formula; space group; method; result
LiCe2O2S2; C2/m; r²SCAN; states at the Fermi level 0.85 per eV per atom
Ca3CoIn3Sn2; P-62m, #189; r²SCAN; "field gradient Vzz (Sn) 3.76 ×10²¹ V/m²; field gradient's asymmetry (Sn) 0.02"
Sc3Ir2Sn3; P-62m, #189; r²SCAN; "states at the Fermi level per eV per atom of its element (Sc 3d) 0.33; states at the Fermi level per eV per atom of its element (Ir 5d) 0.26; states at the Fermi level per eV per atom of its element (Sn 5s) 0.056; states at the Fermi level per eV per atom of its element (Sn 5p) 0.29"
NaAgF4; I4/mcm, #140; r²SCAN; electron effective mass 3.20 electron masses